At the DFT (PBE) level, Ti3CrMo2N6 (P-6) shows a N(E) within ~0.4 eV of EF of 0.299 states/eV per atom, an electron spin polarization in an energy window around EF of 22.59 % and a largest on-site spin moment of 0.477 μB.
According to DFT (PBE), Hf5ZrN6 (C2/m) (-2% biaxial strain in the (001) plane) has a N(E) within ~0.4 eV of EF of 0.286 states/eV per atom.
At the r2SCAN meta-GGA level, La2Zn17 (R-3m) (+1.5% uniaxial strain along [1-100]) shows a N(E) within ~0.4 eV of EF of 0.251 states/eV per atom.
At the DFT (PBE) level, Au2CuGe3 (P-3m1) shows a N(E) within ~0.4 eV of EF of 0.365 states/eV per atom.
At the rev-vdW-DF2 level, PbTiCSn (P3m1) shows a N(E) within ~0.4 eV of EF of 0.604 states/eV per atom.
At the DFT (PBEsol) level, CaMgCo2Al8 (Cmmm) shows a N(E) within ~0.4 eV of EF of 0.295 states/eV per atom.
At the rSCAN level, SrLaAuSi3 (Amm2) (remark: doubtful) shows a N(E) within ~0.4 eV of EF of 0.367 states/eV per atom.
According to DFT (PBE), VW2NbS8 (Pmm2) (+2% uniaxial strain along [100]) has a N(E) within ~0.4 eV of EF of 0.288 states/eV per atom, an electron spin polarization in an energy window around EF of -17.59 % and a largest on-site spin moment of 1.162 μB.
At the AM05 level, Ta4NbVN6 (P-6) (at 2.5 GPa) shows a N(E) within ~0.4 eV of EF of 0.202 states/eV per atom.
According to DFT (PBE), TaSi3C4 (P3m1) (+1.5% uniaxial strain along [11-20]) has a N(E) within ~0.4 eV of EF of 0.155 states/eV per atom, a strain-induced change in total energy of 2.881 meV per atom and a σ_uniaxial (tensile > 0) of 5.448 GPa.
At the DFT (PBEsol) level, Ta2NbCo9 (P-3m1) shows a N(E) within ~0.4 eV of EF of 1.083 states/eV per atom.
According to DFT (PBEsol), La2Mn3Ir3Ge4 (P2/m) has a N(E) within ~0.4 eV of EF of 0.642 states/eV per atom, an electron spin polarization in an energy window around EF of -44.29 % and a largest on-site spin moment of 2.483 μB.
According to r2SCAN meta-GGA, Ti2Nb3VN6 (Cm) has a N(E) within ~0.4 eV of EF of 0.384 states/eV per atom, an electron spin polarization in an energy window around EF of -12.05 % and a largest on-site spin moment of 1.316 μB.
According to DFT (PBE), Pd3Ni5Si8 (Pm) (-3% biaxial strain in the (010) plane) has a N(E) within ~0.4 eV of EF of 0.282 states/eV per atom, a strain-induced change in total energy of 13.26 meV per atom and an avg. in-plane stress (+ = tension) of -5.099 GPa.
At the DFT (PBE) level, PdPt2Se3 (Cmc2_1) shows a N(E) within ~0.4 eV of EF of 0.564 states/eV per atom.
According to DFT (PBE), Ba2Sr2Sn3Si5 (Cm) (-3% biaxial strain in the (001) plane, other dimensions held) has a N(E) within ~0.4 eV of EF of 0.212 states/eV per atom, a strain-induced change in total energy of 19.84 meV per atom and an avg. in-plane stress (+ = tension) of -3.898 GPa.
At the MS2 level, hexagonal copper(II) selenide (+2.4% uniaxial strain along [0001]) shows a N(E) within ~0.4 eV of EF of 0.327 states/eV per atom.
At the DFT (PBEsol) level, CoAgCuAl (I-4m2) (+2% biaxial strain in the (001) plane) shows a N(E) within ~0.4 eV of EF of 0.868 states/eV per atom, a largest on-site spin moment of 1.013 μB, a strain-induced change in total energy of 2.923 meV per atom and an avg. in-plane stress (+ = tension) of 1.774 GPa.
At the vdW-DF-cx level, VReSe4 (P-3m1) (at 0.5 GPa) shows a N(E) within ~0.4 eV of EF of 0.667 states/eV per atom, an electron spin polarization in an energy window around EF of -8.73 % and a largest on-site spin moment of 0.825 μB.
At the DFT-LDA level, CsSe2O6 (Fd-3m) shows a N(E) within ~0.4 eV of EF of 0.071 states/eV per atom.
According to DFT (PBEsol), InCuO (Cmme) has a N(E) within ~0.4 eV of EF of 0.148 states/eV per atom.
According to r2SCAN meta-GGA, MgAl3B8 (Fmmm) has a N(E) within ~0.4 eV of EF of 0.095 states/eV per atom and a ΔE relative to the Pmmm configuration of 3.933 meV per atom.
At the DFT (PBEsol) level, Ta7NbC2N2 (Pm) (-1.2% biaxial strain in the (010) plane) shows a N(E) within ~0.4 eV of EF of 0.355 states/eV per atom, a strain-induced change in total energy of 6.844 meV per atom and an avg. in-plane stress (+ = tension) of -6.772 GPa.
According to DFT (PBEsol), SnSi3 (P3m1) has a N(E) within ~0.4 eV of EF of 0.175 states/eV per atom.